| formula | functional | remark | ΔEr (each adsorbed species calculated separately) [eV] |
|---|---|---|---|
| the reaction cyclo[C(CHCH2)CH(O)CHCHCHCH]* + O* → cyclo[C(CHCH)CH(O)CHCHCHCH]* + OH* on Ru(10-15) | rev-vdW-DF2 | not checked against measurements | 0.28 |
| reaction MoCp(CO)3* → Mo(CO)3* + (Cp)* on Mo(110) | RPBE//rev-vdW-DF2 | this method puts whole depositions too far uphill | 0.68 |